Simulation summary

We ran GAM on Ir substituting for Co (3-fold site) in Rb5Co2O4 (space group P-1) (1 in 8) (remark: doubtful: it includes the strain energy of another functional's geometry) and found that its substitution energy is 1.28 eV.